First-principles data

Calculations on monoclinic C1 N4 Rb4 Si1 (C2/m, no. 12) (on the lattice of K4SiCN4) with DFT-r2SCAN (remark: without LO-TO splitting) yield a highest phonon wavenumber at q = 0 (without LO–TO splitting) of 2009 cm^-1.
With rVV10, we obtain for monoclinic Ge4 S1 Se1 Te2 (Pm, no. 6) (remark: without LO-TO splitting) a highest phonon wavenumber at q = 0 (without LO–TO splitting) of 275 cm^-1.
Calculations on tetragonal Ag2 Ni1 (I4/mmm, no. 139) with AM05 (remark: without LO-TO splitting) yield a highest phonon wavenumber at q = 0 (without LO–TO splitting) of 218 cm^-1.
Calculations on hexagonal In2 Pt1 Zn1 (P63/mmc, no. 194) with PET-OMAD-S (machine-learned potential) (remark: without LO-TO splitting) yield a highest phonon wavenumber at q = 0 (without LO–TO splitting) of 176 cm^-1.